First-principles data

| formula | space group | system | functional | remark | result |
|---|---|---|---|---|---|
| InTe | Fm-3m | -2% uniaxial strain along [110] | PET-MAD-S 1.6 (machine-learned potential) | - | E_strain 1.421 meV per atom; applied uniaxial stress (σ > 0 for tension) -0.775 GPa |
| δ-GaSe | P63mc, #186 | uniaxial [1-100] strain of -2.4% | rev-vdW-DF2 | - | E_strain 3.959 meV per atom; applied uniaxial stress (σ > 0 for tension) -2.043 GPa |
| CsIn3 | I-4m2 | -1.5% uniaxial strain along [001], other dimensions held | PBEsol | - | E_strain 1.973 meV per atom; applied uniaxial stress (σ > 0 for tension) -0.935 GPa |
| Hg3 Mg1 S4 | R3m, #160 | +0.8% (0001) biaxial strain | PBEsol | - | E_strain 0.953 meV per atom; mean in-plane normal stress in the tension-positive convention 0.779 GPa |
| Cu2 Ge1 Hg1 Se2 Te2 | Amm2, #38 | uniaxial [100] strain of +2.4% | PBEsol | - | E_strain 2.424 meV per atom; applied uniaxial stress (σ > 0 for tension) 1.290 GPa |
| As1 C1 Hf2 | P63/mmc, #194 | +1% (0001) biaxial strain | PET-MAD-S 1.6 (machine-learned potential) | - | E_strain 2.876 meV per atom; mean in-plane normal stress in the tension-positive convention 2.889 GPa |
| Co2 Si3 Ti1 Zr2 | Cmc21, #36 | (001) biaxial strain, ε∥ = +2%, ε⊥ = 0 | PET-MAD-S 1.6 (machine-learned potential) | - | E_strain 12.46 meV per atom; mean in-plane normal stress in the tension-positive convention 6.484 GPa |
| PbGe3O8 | C2/m | +1.6% uniaxial strain along [010] | PET-OMat-S+D3(BJ) (machine-learned potential) | - | E_strain 2.375 meV per atom; applied uniaxial stress (σ > 0 for tension) 4.428 GPa |
| SnSi4 | I-4m2 | +2% biaxial strain in the (001) plane | PBEsol | - | E_strain 7.409 meV per atom; mean in-plane normal stress in the tension-positive convention 2.566 GPa |
| Sn3Ge7Si2 | Cm | -2% biaxial strain in the (010) plane | GFN1-xTB (tight binding) | - | E_strain 6.655 meV per atom; mean in-plane normal stress in the tension-positive convention -1.842 GPa |
| Pb4 S1 Se2 Te1 | C2/m, #12 | (001) biaxial strain, ε∥ = +1.5%, ε⊥ = 0 | PET-OMAD-S (machine-learned potential) | - | E_strain 4.723 meV per atom; mean in-plane normal stress in the tension-positive convention 1.644 GPa |
| C14 TiCr2 | - | -2% (0001) biaxial strain | PET-OMat-S (machine-learned potential) | - | E_strain 9.445 meV per atom; mean in-plane normal stress in the tension-positive convention -5.755 GPa |
| Co2NiCu | P21/m | +3% uniaxial strain along [100] | EAM (force field) | - | E_strain 5.453 meV per atom; applied uniaxial stress (σ > 0 for tension) 5.026 GPa |
| chalcopyrite AgAlSe2 | - | uniaxial [110] strain of +1.6% | PET-OMat-S (machine-learned potential) | - | E_strain 0.963 meV per atom; applied uniaxial stress (σ > 0 for tension) 0.792 GPa |
| Se1 Te2 | R3m, #160 | +1.2% (0001) biaxial strain | PET-OMat-S+D3(BJ) (machine-learned potential) | - | E_strain 2.093 meV per atom; mean in-plane normal stress in the tension-positive convention 0.937 GPa |
| Cu1 Ir2 Zr3 | Cmmm, #65 | uniaxial [001] strain of -1.5% | PBEsol | doubtful | E_strain 1.749 meV per atom |
| Ir2Rh4Al3Ga3 | Pmmm | +2.4% uniaxial strain along [100] | HSE06 | - | E_strain 5.710 meV per atom; applied uniaxial stress (σ > 0 for tension) 4.232 GPa |
| Ni1 Ti1 Zn5 | P4/mmm, #123 | +2.4% (001) biaxial strain | PBEsol | doubtful | E_strain 3.684 meV per atom |
| Ga1 In7 Sb8 | P-4m2, #115 | uniaxial ε_[110] = +1.6%, ε⊥ = 0 | PBEsol | - | E_strain 1.549 meV per atom; applied uniaxial stress (σ > 0 for tension) 0.955 GPa |
| Al4 Co1 Cu1 Ti2 | R-3m, #166 | -1% (11-20) biaxial strain | SevenNet-l3i5 (machine-learned potential) | - | E_strain 1.457 meV per atom; mean in-plane normal stress in the tension-positive convention -1.719 GPa |
| In2 O3 | C2/m, #12 | +3% (001) biaxial strain | r²SCAN | - | E_strain 8.900 meV per atom; mean in-plane normal stress in the tension-positive convention 3.530 GPa |
| W2MoSiC4 | P3m1 | -3% biaxial strain in the (0001) plane, other dimensions held | r²SCAN | doubtful | E_strain 37.20 meV per atom |
| Mg1 O5 Zn4 | Immm, #71 | (001) biaxial strain, ε∥ = +2%, ε⊥ = 0 | rigid-ion Morse (force field) | - | E_strain 9.539 meV per atom; mean in-plane normal stress in the tension-positive convention 7.939 GPa |
| LiCN | Pnma | +2.4% shear strain between [001] and [010] | r²SCAN | - | E_strain 0.347 meV per atom; shear stress component 0.126 GPa |
| NiAl3 | Pmmm | -1.6% biaxial strain in the (001) plane | LDA | doubtful | E_strain 3.204 meV per atom |
| Cu4 Ge4 Y3 | Immm, #71 | uniaxial [001] strain of -1.5% | PET-OMat-S (machine-learned potential) | - | E_strain 2.244 meV per atom; applied uniaxial stress (σ > 0 for tension) -2.742 GPa |
| C7H3ClN2O2 | P-1, #2 | +0.75% (001) biaxial strain | rVV10 | - | E_strain 0.081 meV per atom; mean in-plane normal stress in the tension-positive convention 0.135 GPa |
| LaTiNO2 | I212121 | +1% biaxial strain in the (001) plane | PET-MAD-S 1.6 (machine-learned potential) | - | E_strain 2.782 meV per atom; mean in-plane normal stress in the tension-positive convention 3.579 GPa |
| Al2 As1 Ga1 P2 | I4mm, #107 | (110) biaxial strain, ε∥ = +1.5%, ε⊥ = 0 | PET-OMAD-S (machine-learned potential) | - | E_strain 5.228 meV per atom; mean in-plane normal stress in the tension-positive convention 3.234 GPa |
| CoV | Pm-3m | +1% uniaxial strain along [110] | CHGNet 0.3.0 (machine-learned potential) | - | E_strain -1.010 meV per atom; applied uniaxial stress (σ > 0 for tension) -1.410 GPa |
| Y2Al3Si2 | C2/m | -2.4% biaxial strain in the (100) plane | MACE-MPA-0 (machine-learned potential) | - | E_strain 13.12 meV per atom; mean in-plane normal stress in the tension-positive convention -4.824 GPa |
| AlB2-type TaB2 | P6/mmm | +1.2% uniaxial strain along [11-20] | PET-MAD-S 1.6 (machine-learned potential) | - | E_strain 1.684 meV per atom; applied uniaxial stress (σ > 0 for tension) 4.983 GPa |